First-principles data

TASK predicts that an As vacancy near the interface of HfO2 on Ga-terminated GaAs(001) (4.7 Å into the GaAs from interface 1, the upper cation-terminated (001) face of GaAs against HfO2, at a site bonded to 4 Ga) (remark: one site in one model; shallow levels aren't counted; the defect moves or rebonds away from this site) has an energetically favoured charge state with EF at the top of the GaAs valence band of 1 e and a thermodynamically stable charge state at EF = E_CBM in GaAs of -3 e. HISS gives the H-Sn pair (H_i–Sn_C) in cubic carbon (Fd-3m, #227) (net spin moment: 0 μB for charge +1, 1 μB for charge 0) (remark: the pair isn't bound at some charges; other motions may carry the capture; one vibration describes it poorly; such barriers missed their lab check, and real ones can be far lower) a Marcus hole-capture barrier, q = 0 of 0.55 eV.